At the transition-state theory with Eckart tunneling on ωB97M-V//ωB97X-D3(BJ) level, the homogeneous gas reaction in which Ir(CH2CHCH2)(CO)3 and Si2H6 swap ligands to yield IrH(CO)3 and CH2CHCH2SiH2SiH3 (remark: not checked against measurements; part of the path wasn't followed, so the barrier may be higher; one step's saddle wasn't found in DFT) shows a log10 of the bimolecular rate constant in cm³/(molecule·s) at 100 °C (high-pressure limit) of -27.3, a log10 of the bimolecular rate constant in cm³/(molecule·s) at 200 °C (high-pressure limit) of -24.6, a log10 of the bimolecular rate constant in cm³/(molecule·s) at 300 °C (high-pressure limit) of -22.8 and a log10 of the bimolecular rate constant in cm³/(molecule·s) at 400 °C (high-pressure limit) of -21.6.
At the transition-state theory with Eckart tunneling on PBE0-D3(BJ)//ωB97X-D3(BJ) level, the gas-phase protolysis IrCp(CO)2 + CH3OH → Ir(CH3O)(CO)2 + CpH (remark: the same calculation in ωB97M-V missed its lab check on rates) shows a log10 of the bimolecular rate constant in cm³/(molecule·s) at 100 °C (high-pressure limit) of -30.4, a log10 of the bimolecular rate constant in cm³/(molecule·s) at 200 °C (high-pressure limit) of -25.8, a log10 of the bimolecular rate constant in cm³/(molecule·s) at 300 °C (high-pressure limit) of -23.0 and a log10 of the bimolecular rate constant in cm³/(molecule·s) at 400 °C (high-pressure limit) of -21.5.